r²SCAN run on Al2O3 (space group R-3c), corundum-type structure, in shear on (0001) along [-1100], other stresses relaxed (remark: past the first instability in r2SCAN) finished: strain normal to the shear plane at 21% shear strain = 3.0 %, strain normal to the shear plane at 22.8% shear strain = 3.5 %, strain normal to the shear plane at 24.5% shear strain = 4.1 %
rev-vdW-DF2 run on reaction NiCp(NO)(g) + 2 SiH3Cl(g) → NiSi2(s) + 5/2 C2H2(g) + 2 H2(g) + NO(g) + 2 HCl(g) (remark: this method missed its lab check, putting depositions too far uphill) finished: ΔE_rxn (electronic) = 6.36 eV, reaction Gibbs energy at 200 °C with all gaseous species at partial pressures of 1 bar = 3.03 eV, reaction Gibbs energy at 300 °C with all gaseous species at partial pressures of 1 bar = 2.41 eV, reaction Gibbs energy at 400 °C with all gaseous species at partial pressures of 1 bar = 1.79 eV
HSE06 ΔSCF on r2SCAN geometries run on amorphous In-Zn oxide (In:Zn = 1:1), Zn atom (neighbours O at 1.96, 1.97 and 1.98 Å; H at 1.76 Å; nearest metal Zn at 2.76 Å; 1.76 Å from the defect) at an O vacancy holding one H (charge +1; as H on metal; the missing O was bonded to 1 In and 3 Zn; nearest metals Zn at 1.7 Å, In at 2.2 Å, Zn at 2.4 Å, Zn at 2.5 Å and In at 3.3 Å) (remark: not checked against measurements; a learned potential made the glass; without the cell's charged background, about 0.2 eV higher per unit of positive charge) finished: zinc 2p core-level binding energy minus its mean value in the film without defects = 0.12 eV
DFT-LDA run on zincblende Al0.75Sc0.25N with 8.33% Y cation substitution, no applied stress, one SQS realization with cell contents Al32Sc12Y4N48 (remark: not checked against measurements) finished: a-axis length = 4.525 Å
RPBE run on Σ51 (551)[1-10] symmetric tilt grain boundary in CsCl-type RuAl (remark: not checked against measurements; may depend on the cell's size) finished: grain boundary energy per unit area = 1.482 J/m²
r2SCAN-D4//ωB97X-D3(BJ) run on process SnCl2I(g) + e⁻ → SnClI(g) + Cl⁺(g) + 2e⁻ (remark: not checked against measurements) finished: thermochemical reaction threshold ΔE(0 K) = 15.19 eV
r2SCAN+rVV10//rev-vdW-DF2 run on RuO(chd) adsorbed on Ru(10-11), chd: 1,3-cyclohexadiene (remark: the same calculation in rev-vdW-DF2 missed its lab check) finished: formation energy relative to Ru(s), CH4(g), H2O(g) and H2(g) = 4.83 eV
r²SCAN run on amorphous InGaZnO4 (cooled at 270 K/ps), In atom (bonded to 6 O; 4.00 Å from the defect) at interstitial H (charge -1; as a hydroxyl; nearest metals Ga at 2.4 Å, In at 2.5 Å, Zn at 2.6 Å, In at 2.7 Å and Zn at 2.7 Å) (remark: such values missed their lab check, which had only other elements; a learned potential made the glass; it may ionize in a larger cell; metals trap two of the electrons, and in HSE06 such forms are almost never as stable as charge +1; includes a lasting rearrangement of the glass) finished: ¹¹⁵In quadrupole coupling C_Q (eQV_zz/h) = 125 MHz, η (EFG) = 0.84
r²SCAN run on interstitial O in amorphous Ga2O3, at a site where it rests at charge 0 as a peroxide ion, with O bonded to Ga at 1.93 Å, Ga at 1.95 Å, and O bonded to Ga at 1.93 Å, Fermi level at the conduction band minimum, against ½O2 (remark: a learned potential made the glass; not checked against measurements, and a related check on crystals missed; one site in one model) finished: formation energy in charge state 0 = 0.88 eV, formation energy in charge state -2 = -1.19 eV
GGA-PBEsol run on niobium at the coincidence-lattice interface of molybdenum (110) with the (0001) face of β-phase Si3N4, interfacial solute density of one atom per 1.05 nm², 15:2 surface cells in coincidence at 19.5°, Si3N4 side strained by 3.6% and 1.5% (remark: the same calculation in r2SCAN missed its lab check; an idealized interface, with no sites tried inside the Si3N4) finished: ΔW_sep per solute atom (Rice-Wang), solute on the Mo fracture surface, negative for embrittlement = 0.40 eV
r2SCAN+rVV10 with PBEsol's Born charges and ε∞ run on perovskite-phase CaTiO3 with Zr occupying 7 of the Ti sites in 8 formula units, one quasi-random atomic arrangement, lattice vectors frozen at their stress-free values, symmetry P-1, pseudo-cubic axes a, b, c from shortest to longest, one domain at 0 K (remark: this method missed its lab check; r2SCAN+rVV10 overestimates undoped CaTiO3's permittivity) finished: lowest principal static dielectric constant = 45.8, middle eigenvalue of the static dielectric tensor = 48.0, largest principal zero-frequency dielectric constant = 79.0
r²SCAN run on Cu (space group #225), interstitial-substitutional B-Cl pair (Cl on the Cu site), 108-atom host supercell, defects separated by 1.95 Å, no host atom adjacent to both, 5 copper atoms next to the boron finished: change in total relaxation volume on association of the two defects = -1.7 Å^3, largest shift in position of any host atom = 0.19 Å, Bader charge on B = 0.08 e, closest B-Cu contact = 1.99 Å, Bader charge on Cl = -0.72 e, closest Cl-Cu contact = 2.29 Å